compound & symmetry & system & method & remark & result \\
\hline
SiO2 on GaN(1-100) & - & O atom (bonded to 3 Si at 1.78 to 1.82 Å; 4.5 Å from the defect's centre; 5.6 Å into the amorphous SiO2 from the interface) at an O vacancy (charge +2; 4.3 Å into the amorphous SiO2 from the interface) in a stack & HSE06 ΔSCF & atoms' shifts narrowly missed their lab check; one small model of the interface; not converged with the cell's size & O 1s CLS vs. mean BE inside defect-free a-SiO$_2$ 2.95 eV \\
Sc-O bond breaking by H$_2$O$_2$(aq), without O-O scission, in Sc$_2$O$_3$ modeled as a ScF$_2$(H$_2$O)-OSc(OH)$_2$(H$_2$O) cluster & - & 3 further explicit waters, etchant at 1 mol/L, a path on which the metal first binds the new group & ωB97M-V/C-PCM//B3LYP-D4 & this method missed its lab check; the metal has fewer neighbors than in many solids, so may react far more easily than its film; the metal may hold too few waters; ωB97M-V's barriers on metals are below measured ones; forms with a further bridge, which can be much lower, were left out & ΔG‡(25 °C, largest rise from reactants or any earlier minimum) 55.3 kJ/mol; log₁₀(k$_{TST}$/s⁻¹) per bond (25 °C, [etchant] = 1 M) 3.1 \\
interstitial O in amorphous Ga-Zn oxide (Ga:Zn = 1:1) & - & at a site where it rests at charge 0 as a peroxide ion, with O bonded to Ga at 1.93 Å, Zn at 2.02 Å, and O bonded to Zn at 1.96 Å, Zn at 1.96 Å & r2SCAN & a learned potential made the glass; not checked against measurements, and a related check on crystals missed; a single hole may be bound too weakly; one site in one model; may include the glass's own relaxation & effective U of the defect 0.02 eV \\
CH$_3$OH(a) → CH$_3$(a) + OH(a) on Ru(10$\bar{1}$5) precovered with 5.9 × 10¹⁴ C$_2$H$_5$/cm² & - & 1.35 nm² cell & harmonic transition-state theory on rev-vdW-DF2 & this method missed its lab check on clean surfaces' barriers; the layer has a lower arrangement that the search missed; the search may have missed a lower arrangement of the layer & log10 of the forward rate constant in s⁻¹ at 200 °C -2.7; log10 of the forward rate constant in s⁻¹ at 300 °C 0.0; log10 of the forward rate constant in s⁻¹ at 400 °C 2.0; log10 of the unblocked reaction probability per gas-surface encounter at 300 °C (no blocking by the layer) -12.6 \\
homogeneous gas reaction in which RhCl(CO) oxidatively adds PH$_3$ to afford RhH(PH$_2$)Cl(CO) & - & - & ωB97X-D3(BJ) & - & triplet-path activation entropy from the free reactants (298 K, 1 bar) -125.4 J/(mol K); ZPE correction to ΔH‡ (triplet surface, relative to separated reactants) -0.1 kJ/mol \\
wurtzite AlN with Y on 8.33% of the cation sites & - & (0001) film at -3% biaxial strain, one quasi-random Al44Y4N48 cell, uniform polarization reversal through the layered hexagonal structure & HSE06 on r2SCAN+rVV10 geometries & the band's highest image may be no saddle & calculated energy band gap (at the transition state) 3.56 eV \\
gas-phase dissociation SeMePh → SePh + CH3 & - & - & B2GP-PLYP-D3(BJ)//ωB97X-D3(BJ) & not checked against measurements & 0 K bond dissociation energy 2.48 eV \\
AuSn & P63/mmc & NiAs-type structure, in shear on (0001) along [2-1-10], other stresses relaxed & PBEsol & - & τ$_{true}$(γ = 1.4%) 0.43 GPa; τ$_{true}$(γ = 3.5%) 1.04 GPa; τ$_{true}$(γ = 7%) 1.96 GPa; τ$_{true}$(γ = 10.5%) 2.91 GPa; τ$_{true}$(γ = 14%) 3.72 GPa \\
corundum (Al$_2$O$_3$) & - & Si$_{Al}$–Mg$_{Al}$ pair, charge -1, spin 1/2, about C1 symmetry, nucleus: Mg with 6 O at 1.94 to 2.09 Å, part of the defect, 3.11 Å from the atom with the most spin & DD-PBE0 on HSE06 geometries & this charge is never the stable one; the isotropic part lacks core polarization & isotropic HFCC of magnesium-25 -0.21 MHz; ²⁵Mg axial hyperfine parameter b (A∥ = a + 2b) -0.09 MHz \\
amorphous SiO2 with 4.1 OH per nm² & - & band of the Si-O stretch of OH bonded to Hf and Si (one mode per cell) at the reacting site after the step O-H* + O-Hf(OMe)3* → (O)2Hf(OMe)2* + MeOH (earlier: Hf(OMe)4 monomer binds at O-H and loses OMe as MeOH), 1.5 nm² cell & PBEsol & one small patch, and a learned potential made the glass; the product may have lower forms & average bond length for the stretching mode 1.687 Å \\
monoclinic Al$_7$BN$_8$ & Cm & Ag$_{Al}$, an ordered alloy, on the 4b site with 4 N neighbours at a mean 1.90 Å & HSE06 & - & ZPL of the conduction-band-to-defect transition (initial charge state -1) 2.84 eV; d$_{FC}$ (electron capture, initial charge state -1) 0.62 eV; mean phonon energy ħω for electron capture at q = -1 82 meV; lower-bound estimate of the Huang–Rhys parameter S for electron trapping in charge state -1 7.6; classical electron capture barrier ΔE$_b$ (initial charge -1) 2.00 eV; luminescence band maximum for radiative capture of an electron by the defect with charge -1 2.22 eV \\
otherwise clean GaP(001)-2×4 with mixed dimers & - & reaction AsH2C(CH3)3(g) + Cl* → AsHC(CH3)3* + HCl(g) (exchange with a surface group; the molecule's H atom bonds to the surface group's Cl atom, and the rest of the molecule stays on the surface) at a surface Ga atom, a neighbouring P bears H, 2.36 nm² cell & r2SCAN+rVV10 & its k-points omit Γ, so the gap may be too wide & slab LUMO energy relative to vacuum after the reaction step (any gaseous product removed) -3.39 eV \\
ligand-exchange pathway from MoO$_2$F$_2$ + SiCl$_4$ to MoO$_2$ClF + SiCl$_3$F in the gas phase & - & - & PBE0-D3(BJ)//ωB97X-D3(BJ) & not checked against measurements & heat of reaction ΔH at 298 K -49.1 kJ/mol \\
bare Ag(111) & - & ordered monolayer of the amine C12H27N (R-NH2 → RNH2*, R = dodecyl) & optB88-vdW on rev-vdW-DF2 geometries & this kind of calculation missed its lab check; at one density or more, not every molecule is bonded to the surface & most favourable monolayer density in terms of energy per molecule (of 3.97, 4.63 and 5.56) 5.56 molecules/nm² \\
a-ZrO$_2$/a-Al$_2$O$_3$ stack & - & O atom (bonded to 2 Al at 1.80 to 1.83 Å and 1 Zr at 2.17 Å; 4.7 Å from the defect's centre; 0.1 Å into the amorphous ZrO2 from the interface) at an O vacancy (charge +2; 0.9 Å into the amorphous Al2O3 from the interface) in a stack & PBEsol ΔSCF on HSE06 geometries & atoms' shifts narrowly missed their lab check; one small model of the interface; includes a wider rearrangement of the stack; atoms move off their sites & O 1s core-level shift relative to the same atom in the defect-free structure 1.06 eV; O 1s chemical shift due to initial-state effects, relative to the same atom in the defect-free system 0.94 eV; core-hole screening contribution to the O 1s shift with respect to the same atom in the absence of the defect 0.12 eV \\
am-Ga$_2$O$_3$ & - & O atom (bonded to 3 Ga; to 4 Ga without the defect; 2.49 Å from the defect) at an O vacancy holding one H (charge -1; as H on metal; the missing O was bonded to 3 Ga; nearest metals Ga at 1.9 Å, Ga at 1.9 Å, Ga at 2.0 Å, Ga at 2.6 Å and Ga at 3.2 Å) & r2SCAN & not checked against measurements; a learned potential made the glass; metals trap two of the electrons; without the cell's charged background, about 0.2 eV higher per unit of positive charge; with the core hole its sign may differ & ΔE$_B$(O 1s, initial state) with respect to the pristine-film O average -0.06 eV; initial-state ΔBE(O 1s) vs. the same atom without the defect -0.28 eV \\
gaseous SiHI2 & - & name: diiodosilyl radical & G0W0@ωB97X-D3(BJ)//ωB97X-D3(BJ) & not checked against measurements & ionization energy of occupied level 1, counted from the highest, degenerate levels grouped 8.5 eV; ionization energy of occupied level 2, counted from the highest, degenerate levels grouped 9.9 eV; ionization energy of occupied level 3, counted from the highest, degenerate levels grouped 10.1 eV; ionization energy of occupied level 4, counted from the highest, degenerate levels grouped 10.3 eV; ionization energy of occupied level 5, counted from the highest, degenerate levels grouped 10.8 eV; ionization energy of occupied level 6, counted from the highest, degenerate levels grouped 11.3 eV \\
Ta$_2$O$_5$ in non-crystalline form & - & one Kr atom, at one cell's lowest site, centred 3.22 Å from the nearest atom of the undisturbed glass, closest contact Kr to O 3.25 Å & r2SCAN on r2SCAN+rVV10 geometries & not checked against measurements; a learned potential made the glass & solution energy (relative to the free gas, negative if bound) -0.01 eV \\
surface reaction Al(N(CH$_3$)$_2$)3* -> Al(N(CH$_3$)$_2$)2* + N(CH$_3$)$_2$* on RuAl(100) with Al termination, precovered with 16.1 O per nm² & - & 1.61 nm² cell & optB88-vdW//rev-vdW-DF2 & the same calculation in rev-vdW-DF2 missed its lab check on clean surfaces' barriers; the surface itself rearranges; counts from the reactant's rearranged layer; the top may be too high, as its layer is in a higher form than the reactant's; may include a further rebuilding of the surface; only an estimate, as no saddle converged & transition-state destabilisation relative to the clean surface, both energies referenced to the gas (positive = less stable) 0.39 eV \\
monoclinic HfO$_2$ & P2$_1$/c & Br$_{O}$, charge 0, spin 1/2, on the O site with 3 Hf at a mean 2.08 Å, about C1 symmetry, nucleus: O with 4 Hf at 2.12 to 2.21 Å, 2.12 Å from the atom with the most spin & PBEsol on HSE06 geometries & - & ¹⁷O isotropic hyperfine coupling constant 0.95 MHz; A$_{dip}$(¹⁷O) (A∥ = A$_{iso}$ + 2A_dip) -2.65 MHz; oxygen-17 quadrupole coupling constant (QCC) -1.00 MHz; atomic spin population (Voronoi partitioning) 0.038 electrons \\
SiCl$_4$* → SiCl$_3$* + Cl* (MnP-type RhSi(011), b < a < c, Si-terminated, precovered with 12.6 Si nm⁻²) & - & 1.58 nm² cell & harmonic transition-state theory on RPBE//rev-vdW-DF2 & the search may have missed a lower arrangement of the layer; the saddle is mainly another motion than the bond's breaking; may be too fast, as any rise to the separated fragments isn't counted & log10 of the reaction probability per incident gas molecule at 300 °C -13.5 \\
hexagonal GaN & - & Mg$_{Ga}$–As$_{N}$ pair, charge 0, spin 1/2, about C3v symmetry, nucleus: As with 3 Ga at 2.28 to 2.29 Å and 1 Mg at 2.52 Å, part of the defect and with the most spin & HSE06 & - & ⁷⁵As nuclear quadrupole coupling constant 225 MHz; quadrupole asymmetry parameter 0.00; atomic spin population (Voronoi partitioning) 0.525 electrons; atomic s spin population ρ$_s$ (PAW sphere) 0.010 electrons; p-projected spin magnetization within the atom's PAW sphere 0.307 electrons \\
unsupported 6-cation-layer Hf$_{0.5}$Zr$_{0.5}$O$_2$ (101) slab cleaved from the tetragonal P42/nmc phase & - & indexed on a 3.6 × 3.6 × 5.2 Å cell, Hf and Zr in alternate planes, with 2 H2O taken up on each face, doped with 1 Ge for Hf per 45 Å² cell, dopants in the outermost cation layer at the face with the higher vacuum level before doping & r2SCAN on r2SCAN+rVV10 geometries & not checked against measurements & ΔE$_{sol}$(Ge) (rutile GeO$_2$ in, monoclinic HfO$_2$ out) -0.051 eV per Ge \\
hydroxylated bixbyite Y2O3(111), with 3.1 bridging OH per nm² & - & reaction O-H* + Y(MeCp)3 → O-Y(MeCp)2* + MeCpH (first ligand exchange), 1.94 nm² cell & HSE06-D3(BJ)//r2SCAN+rVV10 & r2SCAN+rVV10 missed its lab check on barriers; a higher saddle may lie on the way & transition-state energy relative to the adsorbed state 1.14 eV; E$_{TS}$ relative to separated reactants -0.78 eV; reverse activation energy from the adsorbed products 0.61 eV \\